Calculated properties

Q: What does r2SCAN give for a neutral Cu-on-Sn antisite in Sr2Cu4SnGe3 (P-4m2) (40-atom cell)?
A: The density of electronic states g(E) within roughly 0.4 eV on either side of the Fermi level is 0.395 states/eV per atom.

Task: estimate the r2SCAN result for ordered YSi1.5Ge1.5 (C2/m).
Answer: bulk modulus K 85 GPa

Task: estimate the PBEsol result for the (100) surface of Au3InSb2 (I4/mmm) (7.9 Å film).
Answer: surface energy 0.76 J/m²

Task: estimate the r2SCAN result for the neutral Ni_Co defect (next to 6 Co and 6 Ni) in Ni2Co7 (P-31m) (27-atom cell).
Answer: density of electronic states g(E) within roughly 0.4 eV on either side of the Fermi level 0.940 states/eV per atom, spin polarization ratio near the Fermi energy -68.06 %, total magnetic moment per cell 41.33 Bohr magnetons and max. atomic spin moment ms 2.016 Bohr magnetons

Q: What does MS-B86bl give for the W_Hf defect in ordered Hf0.25Zr0.25Ti0.5N (R-3m) (1 in 4) (remark: doubtful: it includes the strain energy of another functional's geometry)?
A: The substitution energy E_sub is 3.76 eV.

Q: What does EV93 give for the Fe_Mn defect in MnSr2S2F2 (P-4m2) (1 in 4)?
A: The computed maximum bandgap in the neighbourhood of the Fermi energy is 1.083 eV and the computed energy gap between occupied and unoccupied states is 0.317 eV.

Q: What does r2SCAN give for the neutral Sn_Si defect (site 5 of 7) in Si7GeSn6 (Imm2) (28-atom cell)?
A: The average outward movement of the atoms coordinating the defect site is 0.149 Å and the max. displacement of host atoms is 0.152 Å.

Q: What does HSE06 give for CuRb3Cs2Sb2 (R3m)?
A: The mean atomic volume is 42.3 A^3/atom.

Q: What does HSE06 give for the (010) surface of RuB (Immm) (4.9 Å film)?
A: The computed energy gap is 0.00 eV.

Q: What does r2SCAN give for Sn2RhCa (Cmcm)?
A: The density of electronic states g(E) within roughly 0.2 eV on either side of the Fermi level is 0.381 states/eV per atom.

Task: estimate the r²SCAN-L result for the Ta_Zn defect in hexagonal ZnSe (1 in 24) (remark: doubtful: it includes the strain energy of another functional's geometry).
Answer: substitution energy E_sub 3.34 eV

Q: What does PBEsol give for the Zn_Cu defect in Cu4SrAs2 (P42/mnm) (1 in 16)?
A: The substitution energy E_sub is 0.00 eV.

Task: estimate the r2SCAN result for Zr3Hf4C3N4 (Cm).
Answer: density of electronic states g(E) within roughly 0.4 eV on either side of the Fermi level 0.234 states/eV per atom

Q: What does OFR2 give for Rh3V (P63/mmc)?
A: The density of electronic states g(E) within roughly 0.2 eV on either side of the Fermi level is 0.635 states/eV per atom.

Q: What does HSE06 give for the neutral Ge_In defect in InZr4GeN2 (P-6m2) (32-atom cell)?
A: The density of electronic states g(E) within roughly 0.4 eV on either side of the Fermi level is 0.375 states/eV per atom.

Task: estimate the PBEsol result for the (10-10) surface of hexagonal Na3P (P63/mmc) (17.1 Å film).
Answer: E_vac − EF 3.03 eV